monoclinic (P21/c) ZrO2 with Al on 12.5% of the cation sites and compensating vacancies on 3.12% of the O sites, clamped to the polar phase's (111) plane at +2% biaxial strain, in its own lowest orientation, one quasi-random Zr28Al4O62 cell
functional: r²SCAN+rVV10
remark: not checked against measurements
mean static permittivity (at fixed strain): 20.5
static permittivity normal to the film (at fixed strain, with its long axis at about 55° to the film's normal, its twofold axis at about 55° to the film's normal and the normal within its obtuse angle): 21.4
mean optical permittivity: 4.80
lowest principal static permittivity (at fixed strain): 17.2
middle principal static permittivity (at fixed strain): 21.2
highest principal static permittivity (at fixed strain): 23.2

Sr4Ti3O10:Ba (Ruddlesden-Popper structure, 1 Ba in place of Sr per 2 f.u.), stress-free, space group Amm2, the ideal Ruddlesden-Popper cell's axes a ≤ b, single domain at 0 K and fixed strain
functional: LDA
remark: the same calculation in r2SCAN+rVV10 missed its lab check; functionals disagree over twofold along one direction
mean static permittivity: 164
static permittivity along a: 227
static permittivity along b: 227
static permittivity along c: 36.5

perovskite superlattice with SrTiO3 and SrHfO3 layered parallel to the (110) plane, 1 and 3 cation planes in turn, stress-free, space group P21, pseudocubic axes a ≤ b, single domain at 0 K and fixed strain
functional: r²SCAN+rVV10 with PBEsol's Born charges and ε∞
remark: not checked against measurements; the cell is polar, so this may be a frozen ferroelectric's response; omits the quantum motion that keeps real SrTiO3 non-polar
mean static permittivity: 32.2
static permittivity normal to the layers: 37.3
static permittivity along a: 35.0
static permittivity along b: 35.1
static permittivity along c: 26.6

selenium-substituted monoclinic HfO2, space group P21/c, with Se on 1.56% of anion sites, stress-free, Hf32O63Se cell
functional: HSE06
mean static permittivity (at fixed strain): 17.8
lowest principal static permittivity (at fixed strain): 14.9
middle principal static permittivity (at fixed strain): 18.3
highest principal static permittivity (at fixed strain): 20.2

rutile TiO2 with 2 Sc for Ti and 1 W for Ti in 16 formula units, lowest arrangement found, stress-free, space group Cm, the ideal rutile cell's axes a ≤ b, single domain at 0 K and fixed strain
functional: LDA
remark: the same calculation in r2SCAN+rVV10 missed its lab check; the rutile cell can't hold a distortion that may lower it; functionals disagree on how polar it is; the cell is polar, so this may be a frozen ferroelectric's response; undoped rutile TiO2 comes out much too soft
mean static permittivity: 412
static permittivity along a: 198
static permittivity along b: 198
static permittivity along c: 840

perovskite-phase SrZrO3 with Ge occupying 1 of the Zr sites in 8 formula units, stress-free, space group P-1, pseudocubic axes a ≤ b ≤ c, single domain at 0 K and fixed strain
functional: LDA
remark: the same calculation in r2SCAN+rVV10 missed its lab check
mean static permittivity: 35.5
static permittivity along a: 36.6
static permittivity along b: 35.7
static permittivity along c: 34.1

Al–Gd co-doped polar o-phase Hf0.5Zr0.5O2 (Pca2_1) with Al on 3.12% and Gd on 3.12% of cation sites, compensated by vacancies on 1.56% of O sites, stress-free, one quasi-random Hf15Zr15AlGdO63 cell
functional: PBEsol
mean static permittivity (at fixed strain): 24.5
static permittivity along the long axis a (at fixed strain): 20.6
static permittivity along b (at fixed strain): 26.6
static permittivity along the polar axis c (at fixed strain): 26.3

perovskite-type SrZrO3 with 2 N and 1 vacancy, both on the O sublattice, per 8 formula units, lowest arrangement found, stress-free, space group P1, pseudocubic axes a ≤ b ≤ c, single domain at 0 K and fixed strain
functional: PBEsol
remark: the same calculation in r2SCAN+rVV10 missed its lab check; the cell is polar, so this may be a frozen ferroelectric's response
mean static permittivity: 37.2
static permittivity along a: 37.3
static permittivity along b: 38.2
static permittivity along c: 36.0

rocksalt MgO with 2 Mg replaced by Cd in a supercell of 16 formula units, one quasi-random cell, stress-free, space group Fmmm, pseudocubic axes a ≤ b ≤ c, single domain at 0 K and fixed strain
functional: PBEsol
remark: the same calculation in r2SCAN+rVV10 missed its lab check; r2SCAN+rVV10 misses the rise in permittivity seen in real (Be,Mg)O films
mean static permittivity: 12.4
static permittivity along a: 12.4
static permittivity along b: 12.4
static permittivity along c: 12.5

tetragonal (P42/nmc) HfO2 with Se on 3.12% of the anion sites, stress-free, Hf32O62Se2 cell
functional: LDA
remark: the same calculation in r2SCAN+rVV10 missed its lab check; the tetragonal cell is distorted, and is tetragonal only on average
mean static permittivity (at fixed strain): 31.9
lowest principal static permittivity (at fixed strain): 20.3
middle principal static permittivity (at fixed strain): 36.5
highest principal static permittivity (at fixed strain): 38.9

(Mg, Ta)-codoped t-Hf0.5Zr0.5O2 (P42/nmc) with dopants on 3.12% and 6.25% of cation sites, respectively, stress-free, one quasi-random Zr15Hf14Ta2MgO64 cell
functional: PBEsol
remark: the same calculation in r2SCAN+rVV10 missed its lab check; the tetragonal cell is distorted, and is tetragonal only on average; functionals disagree widely
mean static permittivity (at fixed strain): 40.0
lowest principal static permittivity (at fixed strain): 20.8
middle principal static permittivity (at fixed strain): 43.6
highest principal static permittivity (at fixed strain): 55.7

Mg- and Mo-codoped o-ZrO2 (Pca2₁), Mg at 6.25% and Mo at 6.25% of the cation sublattice, stress-free, one quasi-random Zr28Mg2Mo2O64 cell
functional: PBEsol
mean static permittivity (at fixed strain): 28.5
static permittivity along the long axis a (at fixed strain): 23.4
static permittivity along b (at fixed strain): 30.6
static permittivity along the polar axis c (at fixed strain): 31.3

tetragonal (P42/nmc) HfO2 with Si on 6.25% of the cation sites and Ti on 6.25% of the cation sites, stress-free, one quasi-random Hf28Si2Ti2O64 cell
functional: r²SCAN+rVV10
remark: this method missed its lab check; the tetragonal cell is distorted, and is tetragonal only on average; the cell is held, and may deform if free
mean static permittivity (at fixed strain): 43.6
lowest principal static permittivity (at fixed strain): 18.6
middle principal static permittivity (at fixed strain): 53.8
highest principal static permittivity (at fixed strain): 58.3

tetragonal (P42/nmc) Hf0.5Zr0.5O2 with Ge on 6.25% of the cation sites and Ce on 6.25% of the cation sites, stress-free, one quasi-random Hf14Zr14Ge2Ce2O64 cell
functional: LDA
remark: the same calculation in r2SCAN+rVV10 missed its lab check; functionals disagree widely
mean static permittivity (at fixed strain): 31.7
lowest principal static permittivity (at fixed strain): 28.4
middle principal static permittivity (at fixed strain): 30.3
highest principal static permittivity (at fixed strain): 36.4

P21/c monoclinic ZrO2 with cation-site Al (3.12%) and anion-site Cl (1.56%), stress-free, one quasi-random Zr31AlO63Cl cell
functional: r²SCAN+rVV10
mean static permittivity (at fixed strain): 19.6
lowest principal static permittivity (at fixed strain): 16.3
middle principal static permittivity (at fixed strain): 20.5
highest principal static permittivity (at fixed strain): 21.9